We ran ωB97M-V/SMD//B3LYP-D4 on the aqueous cleavage of the Si-O bond of SiF3-OPO(OH)2 (a cluster model of phosphosilicate glass) by OH⁻ (3 further explicit waters, etchant at 1 mol/L, associative path) (remark: this method missed its lab check) and found that its ΔE_elec of the reactant complex vs. separated reactants is -172.9 kJ mol⁻¹, its E_elec rel. to isolated reactants (TS1, Si-O formation/H transfer) is -162.2 kJ mol⁻¹, its electronic energy ΔE of the addition intermediate referenced to the free reactants is -218.4 kJ mol⁻¹, its ΔE(TS2, Si–O cleavage) relative to separated reactants is -187.2 kJ mol⁻¹ and its product complex (PC) electronic energy relative to infinitely separated reactants is -217.1 kJ mol⁻¹.